When monoclinic Tl3ErBr6 (space group C2, No. 5) is calculated with r2SCAN+rVV10, the position of the hole polaron level relative to the valence band edge is 1.40 eV and the self-trapping energy for holes is 0.52 eV.